First-principles data

compound & symmetry & theory & ΔEf [eV per atom] \\
\hline
CrSbSe3 & Pnma & DFT-PBE & -0.40 \\